When an O vacancy with 2 H atoms added near the interface between Al2O3 and GaN(0001) (GaN(0001)/a-Al2O3, Ga face, interface 1, distance 4.8 Å into a-Al2O3) is calculated with HSE06 hybrid DFT (remark: one site in one model; one charge is only metastable; the passivant doesn't stay bonded at the defect; this method missed its lab check), the ε(+3/+2) − E_VBM, GaN is -0.73 eV. We ran HSE06 hybrid DFT on the V_N + 2F defect close to the interface of SiO2 on the polar faces of GaN (1.3 Å from the SiO2/Ga-face GaN(0001) interface (interface 1), on the GaN side) (remark: one site in one model; this method missed its lab check) and found that its ε(+1/-1) − E_VBM, GaN is 2.79 eV. When an N vacancy near the interface of a Si3N4 layer on the polar faces of GaN (GaN(0001)/a-Si3N4, Ga face, interface 1, distance 1.2 Å into a-Si3N4) is calculated with HSE06 hybrid DFT (remark: one site in one model; this method missed its lab check), the ε(+1/0) − E_VBM, GaN is 2.71 eV and the ε(0/-1) − E_VBM, GaN is 2.89 eV. We ran HISS on a Ga vacancy near the interface of pseudomorphic Al0.5Ga0.5N on GaN(0001) (3.6 Å into the GaN from interface 1, the Ga face, (0001), of GaN against Al0.5Ga0.5N, at a site bonded to 4 N) (remark: one site in one model; the defect moves or rebonds away from this site; includes a wider rearrangement of the stack; the same calculation in HSE06 missed its lab check) and found that its ε(+4/+3) − E_VBM, GaN is 0.55 eV. We ran HSE06 hybrid DFT on a Ga dangling bond (backed by three N) with added NH2 near the interface of Al2SiO5 on GaN(0001) (0.8 Å from the Al2SiO5/Ga-face GaN(0001) interface (interface 1), on the GaN side) (remark: one site in one model; a metastable level; a lower structure may be missing; the passivant also bonds to other atoms; its depth differs with its charge; this method missed its lab check) and found that its ε(+2/+1) − E_VBM, GaN is 1.19 eV and its ε(+1/0) − E_VBM, GaN is 0.34 eV. When a Ga vacancy near the interface of pseudomorphic Al0.25Ga0.75N on GaN(0001) (1.0 Å into the GaN from interface 1, the Ga face, (0001), of GaN against Al0.25Ga0.75N, at a site bonded to 4 N) is calculated with HSE06 hybrid DFT (remark: one site in one model; a metastable level; the defect moves or rebonds away from this site; a broken-symmetry spin state; this method missed its lab check), the ε(+2/+1) − E_VBM, GaN is 0.87 eV, the distance below the GaN CBM of the Fermi level at which charge states +2 and +1 have equal formation energy is 2.34 eV, the ε(+2/+1) − E_VBM, Al0.25Ga0.75N is 1.09 eV and the distance below the Al0.25Ga0.75N CBM of the Fermi level at which charge states +2 and +1 have equal formation energy is 2.62 eV.